DFT results

monoclinic La6Sb3As2Te (space group C2/m) by r2SCAN+rVV10 => states at Fermi level with spin-orbit coupling 0.22 per eV per atom
cubic NbTa2Ti (space group F-43m) by r²SCAN => states at Fermi level with spin-orbit coupling 1.41 per eV per atom, cohesive energy with spin-orbit coupling 6.46 eV/atom
hexagonal SnFe3Ti2 (space group P63/mmc) by r²SCAN => states at Fermi level with spin-orbit coupling 0.47 per eV per atom
orthorhombic TiUCsTe5 (space group Pmma) by r2SCAN+rVV10 => states at Fermi level with spin-orbit coupling 0.30 per eV per atom
tetragonal Cu4Pt15Mn (space group P4/mmm) by r²SCAN => states at Fermi level with spin-orbit coupling 0.80 per eV per atom, cohesive energy with spin-orbit coupling 5.00 eV/atom
rhombohedral IrRhMg2O6 (space group R3) by r²SCAN => states at Fermi level with spin-orbit coupling 0.16 per eV per atom, cohesive energy with spin-orbit coupling 4.92 eV/atom
Ti2Pt2Cu (space group P4/mbm) by r²SCAN => states at Fermi level with spin-orbit coupling 0.60 per eV per atom, cohesive energy with spin-orbit coupling 5.36 eV/atom
trigonal AuV8Ta3 (space group P3m1) by r²SCAN => states at Fermi level with spin-orbit coupling 0.90 per eV per atom
monoclinic Sn2PdCa8 (space group C2/m) by r²SCAN => states at Fermi level with spin-orbit coupling 0.34 per eV per atom
tetragonal Fe2HfP2 (space group I4/mmm) by r²SCAN => states at Fermi level with spin-orbit coupling 0.39 per eV per atom, cohesive energy with spin-orbit coupling 5.12 eV/atom
Ta4AlGeC2 (space group P-6m2) by r²SCAN => states at Fermi level with spin-orbit coupling 0.34 per eV per atom
hexagonal Bi2ZnZr3Hf3 (space group P-62m) by r²SCAN => states at Fermi level with spin-orbit coupling 0.47 per eV per atom
Li2PaPuSe4 (space group P2/m) by r²SCAN => states at Fermi level with spin-orbit coupling 0.40 per eV per atom
monoclinic AmMnOTe2 (space group C2/m) by r²SCAN => states at Fermi level with spin-orbit coupling 0.93 per eV per atom
cubic GaPtCoTi (space group F-43m) by r²SCAN => states at Fermi level with spin-orbit coupling 0.17 per eV per atom
ScPd4Pt (space group Cmmm) by r²SCAN => states at Fermi level with spin-orbit coupling 0.89 per eV per atom
orthorhombic Pt3Ni (space group Imm2) by r²SCAN => states at Fermi level with spin-orbit coupling 0.96 per eV per atom, cohesive energy with spin-orbit coupling 5.02 eV/atom
RbAu2F8 (space group P-1) by r²SCAN => states at Fermi level with spin-orbit coupling 0.35 per eV per atom
cubic IrNiZrHf (space group F-43m) by r²SCAN => states at Fermi level with spin-orbit coupling 0.79 per eV per atom, cohesive energy with spin-orbit coupling 6.32 eV/atom
orthorhombic UNiKTe3 (space group Cmcm) by r2SCAN+rVV10 => states at Fermi level with spin-orbit coupling 0.36 per eV per atom
tetragonal Nb6Ta (space group I4/mmm) by r²SCAN => states at Fermi level with spin-orbit coupling 1.36 per eV per atom, cohesive energy with spin-orbit coupling 6.52 eV/atom
orthorhombic VHfCe2N5 (space group Cmc21) by r²SCAN => states at Fermi level with spin-orbit coupling 0.52 per eV per atom
rhombohedral Pt2Li3Ge2 (space group R-3m) by r²SCAN => states at Fermi level with spin-orbit coupling 0.31 per eV per atom
orthorhombic Zn6Pt5Mn (space group Cmmm) by r²SCAN => states at Fermi level with spin-orbit coupling 0.26 per eV per atom, cohesive energy with spin-orbit coupling 3.70 eV/atom
Sc4PtZn2Ga (space group R-3m) by r²SCAN => states at Fermi level with spin-orbit coupling 0.50 per eV per atom
Pd2Pt3Ga (space group C2/m) by r²SCAN => states at Fermi level with spin-orbit coupling 0.86 per eV per atom
monoclinic Zr2ULa3N6 (space group C2/m) by r²SCAN => states at Fermi level with spin-orbit coupling 0.32 per eV per atom
SrTiNbIr2 (space group I-4m2) by r²SCAN => states at Fermi level with spin-orbit coupling 0.62 per eV per atom
tetragonal Ir4LaGe6 (space group I-42m) by r²SCAN => states at Fermi level with spin-orbit coupling 0.21 per eV per atom
hexagonal AuAcSi (space group P63/mmc) by r²SCAN => states at Fermi level with spin-orbit coupling 0.34 per eV per atom
orthorhombic AuMg2Sc (space group Cmcm) by r²SCAN => states at Fermi level with spin-orbit coupling 0.62 per eV per atom
monoclinic AlIn3Pt2Sc2 (space group Cm) by r²SCAN => states at Fermi level with spin-orbit coupling 0.40 per eV per atom